PBEsol predicts that rhombohedral Ca2MgP2O8 (R-3m) has a V/N of 11 Å³ per atom.